Computed values

## diamond cubic Si [Fd-3m], Al on Si's site next to Ga on Si's site, charge -1, spin 1/2, about C3v symmetry, nucleus: Si with 3 Si at 2.34 to 2.35 Å and 1 Al at 2.41 Å, 4.04 Å from the atom with the most spin, mean of 3 alike
HSE06 results
remark: the isotropic part lacks core polarization
Fermi-contact hyperfine coupling a for silicon-29: -9.67 MHz
anisotropic ²⁹Si hyperfine constant b (A∥ = a + 2b): -2.70 MHz